Calculated properties

chalcopyrite CdGeP2 [I-42d], +1% biaxial strain in the (001) plane; GGA-PBEsol (remark: without LO-TO splitting); highest optical phonon frequency at Γ: 374 cm-1